compound, method, remark, harmonic free energy of adsorption at 10 Pa (200 °C) [eV], harmonic free energy of adsorption at 10 Pa (300 °C) [eV], harmonic free energy of adsorption at 10 Pa (400 °C) [eV]
HCHO adsorbed on the Al-terminated Ni2Al3(10-11) surface, rev-vdW-DF2, this method missed its lab check on binding energies, -1.28, -1.02, -0.76
"cyclo[CH(SiI3)CHCHCHCH]/C54-TiSi2(131), Si/Ti termination, axes a < b < c", rev-vdW-DF2, "this method missed its lab check on binding energies; some starts fell apart, so it may be short-lived", -0.88, -0.57, -0.26
HCl adsorbed on the Al/Cu-terminated (101) surface of θ-CuAl2, optB88-vdW//rev-vdW-DF2, the same calculation in rev-vdW-DF2 missed its lab check on binding energies, 0.67, 0.86, 1.05
cyclo[C(CO)CHCHCHCH] surface species on platinum (111), RPBE//rev-vdW-DF2, the same calculation in rev-vdW-DF2 missed its lab check on binding energies, 0.08, 0.39, 0.70